Q: What does r²SCAN give for Sr2MgMn2P2O2 (R-3m)?
A: The maximum magnetic moment on an individual atom is 3.69 μB, the net magnetization is 0.00 T, the magnitude of the spin polarisation P at the Fermi energy is 0.0 % and the lowest energy among non-FM spin configurations, referenced to FM is -391 meV per magnetic atom.

Q: What does r2SCAN+U give for Mn2Nb2O9 (P1)?
A: The maximum magnetic moment on an individual atom is 2.57 μB, the net magnetization is 0.00 T and the lowest energy among non-FM spin configurations, referenced to FM is -1 meV per magnetic atom.